First-principles data

According to LDA, tetragonal ZnY2Pd3 in P4/mmm, #123 (under biaxial strain of -2% in the (001) plane) has a mean atomic volume of 17.7 Å^3/atom.

At the r²SCAN level, Ti3TaTl2C2 in P3m1 (at 3 GPa) shows a ΔV/V_0 of -1.966 %.

According to r²SCAN, rhombohedral MgNb2Pt4Zn in R-3m, #166 has a ρ of 13.62 g/cm³, a mean nearest-neighbour distance of 2.651 Å, a lattice parameter a of 4.518 Å, a lattice parameter c of 21.85 Å and an average Nb-site bond length (8 nearest neighbors) of 2.759 Å.

At the HSE06 level, MgZnSeTe in R3m shows a calculated lowest direct bandgap of 1.462 eV and a directionally averaged hole effective mass (harmonic mean) of 0.388 m_e.

According to rev-vdW-DF2, SnSiC3 in R3m has a N(E) within ~0.2 eV of E_F of 0.134 states/eV per atom.

According to vdW-DF-C09, rhombohedral CdSbP in R3m, #160 has a mean atomic volume of 23.3 Å^3/atom.

At the r²SCAN level, SrVF6 in Fm-3m shows a N(E) within ~0.2 eV of E_F of 1.000 states/eV per atom, a spin polarization near E_F of 100 % and a highest spin magnetic moment among all atomic sites of 1.000 μB.

At the r2SCANh level, monoclinic CsRbNa2Cd2O4 in C2, #5 (under biaxial strain of +2.4% in the (001) plane) shows a calculated lowest direct bandgap of 2.462 eV.

According to mTASK, monoclinic La3GeS2 in C2/m, #12 (chemically ordered, C2/m) has a calculated band gap of 0.00 eV.

At the GAM level, tetragonal Zr5Ni2Ag in P-4m2, #115 shows a mean atomic volume of 19.5 Å^3/atom.

At the MACE-MPA-0 (machine-learned potential) level, MgPb4S3Se2 in R3m (remark: without LO-TO splitting) shows an ω_max(Γ) of 283 cm-1.

At the r2SCAN0 level, B6NP4As in P3m1 (at 10 GPa) shows a calculated band gap of 1.93 eV.

At the r2SCAN+rVV10 level, cubic Ba4Ni in Pm-3m, #221 (remark: doubtful: it includes the strain energy of another functional's geometry) shows an E_f of 0.07 eV per atom.

At the HSE06 level, SrAg2S2 in I41/amd shows a calculated lowest direct bandgap of 3.103 eV and a directionally averaged hole effective mass (harmonic mean) of 0.527 m_e.

At the r²SCAN level, Mg2V2O7 in P-1 (+3% biaxial strain in the (001) plane) shows a strain-induced change in total energy of 10.37 meV atom⁻¹ and a mean biaxial stress (tension positive) of 3.908 GPa.

According to r²SCAN, rhombohedral MgCd2Hg2Te5 in R3m, #160 has an E_f of -0.51 eV per atom.

At the MACE-MPA-0 (machine-learned potential) level, Ti6Mo7 in R-3m shows a wavenumber of the lowest-lying optical phonon at the Brillouin zone centre (negative if imaginary) of 67.37 cm-1.

According to PET-OMat-S (machine-learned potential), Pt5Li in P4/mmm (remark: without LO-TO splitting) has an ω_max(Γ) of 398 cm-1.

According to r2SCAN+SOC, Sc5Ag4Zn in P4/mmm (remark: doubtful: it includes the strain energy of another functional's geometry) has an E_f of -0.31 eV per atom.

According to r²SCAN, LuAgOSe in P4/nmm has a bulk modulus B_0 of 90 GPa.

At the PBEsol level, orthorhombic Ag3NbSeTe3 in Ima2, #46 (ordering with Cm symmetry, 42% of pairs unlike) shows a mean atomic volume of 30.3 Å^3/atom.

At the PBEsol level, tetragonal VCu7Ge2 in I4/mmm, #139 shows a mean atomic volume of 13.7 Å^3/atom.

At the PBEsol+SOC level, BaVO2H in P4/mmm shows a N(E) within ~0.2 eV of E_F of 0.397 states/eV per atom, a highest spin magnetic moment among all atomic sites of 1.672 μB and a magnitude of the largest atomic orbital magnetic moment of 0.020 μB.

According to TPSS, rhombohedral Ag2HfSeO6 in R3, #146 has a mean atomic volume of 13.2 Å^3/atom.